Simulation summary

formula & symmetry & system & theory & remark & result \\
\hline
Ag2MnSnS4 & I-42m & Pb substituting for Sn, 1 in 4 & r2SCAN meta-GGA & - & substitution energy 0.98 eV \\
2H-CrS2 & P6_3/mmc & neutral S self-interstitial (S_i), supercell size: 24 atoms, chemical potential limit: Cr-rich & HSE06 hybrid DFT & doubtful: it includes the strain energy of another functional's geometry & defect formation energy 2.59 eV \\
Ba2MgP2 (barium magnesium phosphide) & Cmc2_1 & neutral vacancy on the P sublattice (V_P) (8-fold site), supercell of 30 atoms & HSE06 hybrid DFT & - & computed widest gap near the Fermi level 0.627 eV; net spin moment of the cell 1 μB; largest spin moment on one atom 0.038 μB \\
SrLaTeSe(11-20) surface & R3m & t_film = 11.0 Å & TASK & - & work function 1.40 eV \\
Ti2Cu3Al3 & Pmmm & neutral Cu-on-Ti antisite, 32-atom cell & r²SCAN+D3(BJ)-ATM & - & density of states within about 0.4 eV of the Fermi level 0.625 states/eV per atom \\
KBiSSe(11-20) surface & R3m & t_film = 10.4 Å & r²SCAN+rVV10 & - & ionization potential 4.66 eV \\
Mo2Cr intermetallic & P-3m1 & - & GGA-PBEsol & - & energy of formation 0.08 eV per atom \\
V3SiC(001) surface & Pnma & t_film = 5.6 Å & HSE06 hybrid DFT & - & density of states within about 0.2 eV of the Fermi level 0.632 states/eV per atom \\
Rh3Al intermetallic & I4/mmm & - & r2SCAN meta-GGA & - & density of states within about 0.2 eV of the Fermi level 0.776 states/eV per atom; mean Fermi velocity 2.292 10⁵ m/s \\
2H-NbS2 & P63/mmc & Sb substituting for Nb, 1 in 8 & HSE06+D3(BJ) & - & density of states within about 0.4 eV of the Fermi level 0.426 states/eV per atom \\
Pb2Sn8SeSTe8 & Cmmm & - & MACE-MPA-0 (machine-learned potential) & - & energy of formation -0.35 eV per atom \\
MgZnSi2Sb2As2 & C2 & - & HSE06 hybrid DFT & - & volume 25.6 Å³ per atom \\
Pt5Au intermetallic & P4/mmm & - & GGA-PBEsol & - & density of states within about 0.4 eV of the Fermi level 1.294 states/eV per atom \\
CuAgSn8 & C222 & - & revTPSS & doubtful: it includes the strain energy of another functional's geometry & energy of formation -0.07 eV per atom \\
TiWSi (titanium tungsten silicide) & Pnma & (001) surface plane, t_film = 8.0 Å & r²SCAN+SOC & - & density of states within about 0.2 eV of the Fermi level 0.586 states/eV per atom \\
Hf3Zr6Ti3Fe2Se4 & P31m & - & HSEsol & doubtful: it includes the strain energy of another functional's geometry & energy of mixing from Hf3Zr3FeSe2 and Zr3Ti3FeSe2 in the P31m structure 41.13 meV/atom \\
Ca2Ru3O8 (calcium ruthenium oxide) & C2/m & neutral Cu interstitial (Cu_i), supercell of 26 atoms & GGA-PBEsol & doubtful: the cells may be in different spin or electronic states, so their differences needn't come from the stated change & net spin moment of the cell 0.899 μB \\
SrCaRhGa intermetallic & R3m & (11-20) surface plane, t_film = 6.4 Å & r2SCAN meta-GGA & - & density of states within about 0.2 eV of the Fermi level 0.770 states/eV per atom \\
Rh3Cu7 intermetallic & C2/m & (110) surface plane, t_film = 10.5 Å & BEEF-vdW & - & work function 4.92 eV \\
Pb4SnS4Se(010) surface & Cm & t_film = 4.2 Å & HSE03 & - & electron affinity 3.02 eV \\
Sn2As2Se5 & P-3m1 & Sn-site Ga (Ga_Sn), 1 of 8 replaced & HSE06 hybrid DFT & - & computed widest gap near the Fermi level 0.299 eV; computed gap between filled and empty levels 0.000 eV \\
YScIrNi intermetallic & F-43m & - & GGA-PBEsol & - & bulk modulus 131 GPa \\
Sc3ZnAl3Ge2 (scandium zinc aluminum germanide) & P-62m & (10-10) surface plane, t_film = 5.9 Å & DFT-LDA & - & work function 3.50 eV \\
Ir2Rh intermetallic & P4/mmm & (110) surface plane, t_film = 7.6 Å & SG4 & - & density of states within about 0.2 eV of the Fermi level 1.558 states/eV per atom \\
Y3Sb2S & P-3m1 & - & PET-OMat-S (machine-learned potential) & - & shear modulus (Hill average) 37.27 GPa; Young's modulus (Hill average) 94.04 GPa; elastic constant C11 110.1 GPa; elastic constant C12 36.65 GPa; elastic constant C13 49.74 GPa; elastic constant C33 99.72 GPa \\
LiNbO3-type MgTiO3 & - & O-site H (H_O), 1 of 24 replaced & r2SCAN meta-GGA & - & substitution energy 5.27 eV \\
MgZnO2 & P-421m & neutral O vacancy (next to 3 Mg and 1 Zn), 32-atom cell, from the pure elements & MACE-MPA-0 (machine-learned potential) & - & defect formation energy 5.96 eV \\
Y4RuNi3 & P4/mmm & - & HISS & - & density of states within about 0.4 eV of the Fermi level 0.438 states/eV per atom \\
Sc4In2O & I4/mmm & (001) surface, 22.6 Å film & WC & - & work function 3.56 eV \\
Y9ZrIn6 intermetallic & P1 & long dopant–dopant distance & r²SCAN+SOC & - & density of states within about 0.4 eV of the Fermi level 0.850 states/eV per atom \\
RaPo3 & P4/mbm & (100) surface, 4.1 Å film & r2SCAN meta-GGA & - & ionization potential 4.27 eV \\
YScAuAg & F-43m & neutral Sc-on-Au antisite, 32-atom cell & r2SCAN meta-GGA & - & density of states within about 0.4 eV of the Fermi level 0.845 states/eV per atom \\